Calculated properties

Calculations on the Y_La-Va_O complex in hexagonal lanthanum(III) oxide in P3̄m1 (charge +1, spin 1/2, on the O site with 6 La at a mean 2.73 Å, about Cs symmetry, nucleus: La with 6 O at 2.30 to 2.70 Å, 4.11 Å from the atom with the most spin) with PBEsol on HSE06 geometries (remark: the isotropic part lacks core polarization) yield a ¹³⁹La isotropic hyperfine coupling constant of 138 MHz and an anisotropic HF constant b of ¹³⁹La (defined by A∥ = a + 2b) of 20.2 MHz.